Calculated properties

Crystal & Space group & System & Method & Remark & E$_{a}$(Ca, ⊥ c, 300 °C) for net transport, non-tracer [eV] & log10 D of Ca (D in cm²/s, net transport, not tracer) at 100 °C, perpendicular to the c axis & log10 D of Ca (D in cm²/s, net transport, not tracer) at 300 °C, perpendicular to the c axis & log10 D of Ca (D in cm²/s, net transport, not tracer) at 400 °C, perpendicular to the c axis \\
\hline
CaSi$_{2}$ & R-3m & Ca-rich by 0.2 at.% & RPBE + transition-state theory with r²SCAN vibrations & the same calculation in r2SCAN missed its lab check on diffusion in compounds; a lower path may exist & 3.02 & -35.9 & -23.5 & -19.5 \\